BeSiAsP(010) slab in Cc, #9, terminated by BeP over SiAs; DFT (r2SCAN); outward displacement of the outermost P atoms relative to the slab centre: 0.04 Å; outward displacement of the outermost Be atoms relative to the slab centre: -0.45 Å
Gd2HfO5 in Cmcm, (001) surface, ending in Gd over O; DFT (r2SCAN); outward displacement of the outermost Gd atoms relative to the slab centre: -0.22 Å
nickel chromate(110) slab in Cmcm, #63, terminated by O over Cr and 2 O; r2SCAN+U; outward displacement of the outermost O atoms relative to the slab centre: -0.10 Å
Pd5MgTe(100) slab in P4/mmm, #123, terminated by a half-occupied layer of MgPd2 over Pd3Te; DFT (r2SCAN); outward displacement of the outermost Mg atoms relative to the slab centre: -0.20 Å; outward displacement of the outermost Pd atoms relative to the slab centre: -0.11 Å
Ga4As3P(100) slab in P-43m, #215, terminated by a half-occupied layer of As over 2 Ga; DFT (r2SCAN); outward displacement of the outermost As atoms relative to the slab centre: 0.06 Å
RuNdAsO(101) slab in P4/nmm, #129, terminated by As over RuO; DFT (r2SCAN); outward displacement of the outermost As atoms relative to the slab centre: -0.03 Å
GaCs9O4(110) slab in I4/mcm, #140, terminated by a half-occupied layer of Cs over Cs; r2SCAN+rVV10; outward displacement of the outermost Cs atoms relative to the slab centre: 0.03 Å
La2CF2(0001) slab in P-3m1, #164, terminated by F over La; DFT (r2SCAN); outward displacement of the outermost F atoms relative to the slab centre: -0.05 Å
potassium thioarsenate(001) slab in Pnma, #62, terminated by a half-occupied layer of S over 2 K, KS, 2 S, As, As, 2 S, KS, 2 K and 2 S; r2SCAN+rVV10; outward displacement of the outermost S atoms relative to the slab centre: 0.12 Å
dibarium trisilicate(102) slab in P2_1, #4, terminated by 2 Ba over 2 O and 2 O; DFT (r2SCAN); outward displacement of the outermost Ba atoms relative to the slab centre: -0.44 Å
PdBaSb(0001) slab in P-6m2, #187, terminated by a half-occupied layer of Ba over PdSb; r2SCAN+rVV10; outward displacement of the outermost Ba atoms relative to the slab centre: -0.45 Å
ZnBa2Sb2(110) slab in Ibam, #72, terminated by Ba over Sb; r2SCAN+rVV10; outward displacement of the outermost Ba atoms relative to the slab centre: -0.19 Å
kieserite-type ZnSeO4·H2O(011) slab, terminated by O (out of 3 O) over 2 O (out of 3 O) and SeH; DFT (r2SCAN); outward displacement of the outermost O atoms relative to the slab centre: -0.13 Å
La2NiScO6 in P21/c, (10-1) surface, ending in O over O and O; r2SCAN+U; outward displacement of the outermost O atoms relative to the slab centre: -0.36 Å
PtMg2Sr(001) slab in Cmcm, #63, terminated by Mg over SrPt; DFT (r2SCAN); outward displacement of the outermost Mg atoms relative to the slab centre: -0.10 Å
tetragonal yttrium oxyfluoride(100) slab, terminated by YOF over YOF; DFT (r2SCAN); outward displacement of the outermost Y atoms relative to the slab centre: -0.17 Å; outward displacement of the outermost O atoms relative to the slab centre: 0.26 Å; outward displacement of the outermost F atoms relative to the slab centre: -0.18 Å
Fe7W6(10-11) slab in R-3m, #166, terminated by a half-occupied layer of Fe over 2 Fe; DFT (r2SCAN); outward displacement of the outermost Fe atoms relative to the slab centre: -0.06 Å
BiEu2S4(101) slab in Pnma, #62, terminated by S over Bi and Eu; DFT (r2SCAN); outward displacement of the outermost S atoms relative to the slab centre: -0.11 Å
HfGe2F8(001) slab in C2/m, #12, terminated by Ge over F; r2SCAN+rVV10; outward displacement of the outermost Ge atoms relative to the slab centre: -0.03 Å
Rh2O3(II)-type iron sesquioxide(101) slab, terminated by O over Fe; r2SCAN+U; outward displacement of the outermost O atoms relative to the slab centre: -0.44 Å
LaBiIn2Se4 in P2/m, (10-1) surface, ending in half a plane of BiIn over Se; r2SCAN+rVV10; outward displacement of the outermost Bi atoms relative to the slab centre: -0.13 Å; outward displacement of the outermost In atoms relative to the slab centre: -0.43 Å
Ba5P9(100) slab in Fdd2, #43, terminated by P over P, P and P; r2SCAN+rVV10; outward displacement of the outermost P atoms relative to the slab centre: -0.55 Å
Sn2ZnTm(001) slab in P4/nmm, #129, terminated by a half-occupied layer of Sn over Tm; DFT (r2SCAN); outward displacement of the outermost Sn atoms relative to the slab centre: -0.10 Å
SnMgF4(001) slab in P-1, #2, terminated by Sn over 2 F; DFT (r2SCAN); outward displacement of the outermost Sn atoms relative to the slab centre: -0.20 Å
magnesium tin nitride(010) slab in Pna2_1, #33, terminated by MgSnN2 over MgSnN2, pattern: 2 of 2 that end so; DFT (r2SCAN); outward displacement of the outermost N atoms relative to the slab centre: -0.02 Å; outward displacement of the outermost Sn atoms relative to the slab centre: -0.18 Å; outward displacement of the outermost Mg atoms relative to the slab centre: -0.12 Å
SrRh2O6 in P-31m, (0001) surface, ending in half a plane of Sr over 3 O; DFT (r2SCAN); outward displacement of the outermost Sr atoms relative to the slab centre: -0.53 Å
InNi2Y2(201) slab in P4/mbm, #127, terminated by Ni over Y; DFT (r2SCAN); outward displacement of the outermost Ni atoms relative to the slab centre: -0.28 Å
Ga2RhRu(110) slab in Fm-3m, #225, terminated by Ga2RhRu over Ga2RhRu; DFT (r2SCAN); outward displacement of the outermost Ru atoms relative to the slab centre: -0.08 Å; outward displacement of the outermost Rh atoms relative to the slab centre: -0.08 Å; outward displacement of the outermost Ga atoms relative to the slab centre: 0.06 Å
calcium orthotellurate(010) slab in P2_1/c, #14, terminated by O over O and CaO; DFT (r2SCAN); outward displacement of the outermost O atoms relative to the slab centre: -0.38 Å
ZnYGe(10-10) slab in P6_3/mmc, #194, terminated by a half-occupied layer of Y over ZnGe; DFT (r2SCAN); outward displacement of the outermost Y atoms relative to the slab centre: -0.32 Å
Cd4HgO5(010) slab in C2/m, #12, terminated by Cd4HgO5 over Cd4HgO5; DFT (r2SCAN); outward displacement of the outermost Cd atoms relative to the slab centre: -0.11 Å; outward displacement of the outermost O atoms relative to the slab centre: -0.08 Å; outward displacement of the outermost Hg atoms relative to the slab centre: 0.15 Å
SnLa2S5(221) slab in Pbam, #55, terminated by LaS over S; DFT (r2SCAN); outward displacement of the outermost S atoms relative to the slab centre: -0.17 Å; outward displacement of the outermost La atoms relative to the slab centre: -0.24 Å